Computed values

Formula, Symmetry, System, Method, Remark, Surface energy γ [J/m2]
Rb2O, R-3m, "(10-11) surface, 14.6 Å film", GGA-PBEsol, doubtful: it includes the strain energy of another functional's geometry, 0.21